Task: estimate the PBEsol on HSE06 geometries result for Ta in an interstitial position in c-elemental silicon (charge 0, spin 1/2, about C3v symmetry, nucleus: Si with 4 Si at 2.35 to 2.36 Å, 6.09 Å from the atom with the most spin, mean of 6 alike) (remark: sensitive to the k-mesh; the isotropic part lacks core polarization).
Answer: ²⁹Si a_iso -6.82 MHz and ²⁹Si anisotropic hyperfine parameter b (with A∥ = a + 2b) -0.57 MHz